Computed values

| formula | case | method | remark | Hf-177 isotropic HFCC [MHz] | ¹⁷⁷Hf dipolar HFC A_dip (A∥ = A_iso + 2A_dip) [MHz] |
|---|---|---|---|---|---|
| monoclinic HfO2 | Cd on the Hf site (Cd_Hf), charge -1, spin 1/2, about C1 symmetry, nucleus: Hf with 7 O at 2.04 to 2.25 Å, 2.13 Å from the atom with the most spin | HSE06 | this charge is never the stable one; the isotropic part lacks core polarization | -17.4 | -0.76 |